Task: estimate the HSE06 on r²SCAN+rVV10 geometries result for one monolayer of Sn2SSe in the SnS structure type, oriented with Sn,S above and Sn,Se below (polar input structure, geometry optimized) (remark: not checked against measurements).
Answer: in-plane 2D polarization 331 pC/m, ΔV (vacuum above minus vacuum below) 0.017 V and cation effective charge over the full polar displacement 4.4 e